First-principles data

| Compound | Symmetry | System | Method | Result |
|---|---|---|---|---|
| Ga2S5 | C2/m | - | HSE06+D3(BJ) | mean electron mass 0.32 electron masses |
| RhRu | Pm-3m | with the lattice vectors of RhAl | HSE06 | theoretical band gap 0.00 eV |